DFT results

Task: estimate the TASK result for an O vacancy with added Cl near the interface of orthorhombic Hf0.5Zr0.5O2(100) on amorphous SiO2 (0.3 Å into the orthorhombic Hf0.5Zr0.5O2 from interface 1) (remark: one site in one model; a metastable level in HSE06; includes a wider rearrangement of the stack; the same calculation in HSE06 missed its lab check).
Answer: ε(+3/+2) − E_VBM (orthorhombic Hf0.5Zr0.5O2) 0.15 eV, ε(+2/+1) − E_VBM (orthorhombic Hf0.5Zr0.5O2) 0.11 eV, ε(+1/0) − E_VBM (orthorhombic Hf0.5Zr0.5O2) 4.83 eV and ε(0/-1) − E_VBM (orthorhombic Hf0.5Zr0.5O2) 3.60 eV